Within WC, a (10-10)-oriented hexagonal Mg$_3$Y$_3$Rh$_2$Zn surface in P-62m (t$_{film}$ = 12.8 Å) (remark: doubtful: it includes the strain energy of another functional's geometry) is found to have a surface energy of 1.4 J/m2.
Within PBEsol, a (0 1 0) slab of monoclinic FeCr$_2$S$_4$ (iron chromium sulfide) in C2/m (t$_{film}$ = 7.8 Å) (remark: doubtful) is found to have a surface energy of 1.0 J/m2.